* Hf<sub>4</sub>O in Fdd2, No. 43, (010) surface, 13.9 Å slab: r2SCAN meta-GGA E<sub>surf</sub> 2.65 J/m2
* PtNbSi in Pnma, No. 62, copper substitutional on platinum, site fraction 1/8: DFT (PBEsol) substitution energy E<sub>sub</sub> 1.06 eV